Computed values

[r²SCAN] low-density amorphous InGaZnO4 (4.75 g/cm³), Ga atom (bonded to 5 O; 3.58 Å from the defect) at an O vacancy (charge +2; the missing O was bonded to 3 In; nearest metals In at 2.3 Å, In at 2.5 Å, In at 2.7 Å, Ga at 3.2 Å and Ga at 3.6 Å) (remark: such values missed their lab check; a learned potential made the glass): ⁷¹Ga NMR quadrupolar coupling parameter C_Q = -13.3 MHz, quadrupolar asymmetry = 0.60
[r²SCAN+rVV10] amorphous SiO2 with 4.1 OH/nm², gain peak (mostly the antisymmetric C-H stretch of CH3 bonded to N) in the infrared difference spectrum (after less before, reacting groups only, field normal to the surface, 20 cm-1 line width) of the step O-H* + SiMe2(NMe2)2 → O-SiMe(NMe2)2* + CH4, 1.5 nm² supercell (remark: such values missed their lab check in r2SCAN+rVV10; one small patch, and a learned potential made the glass; the product may have lower forms): band position (harmonic approximation) = 3109 cm-1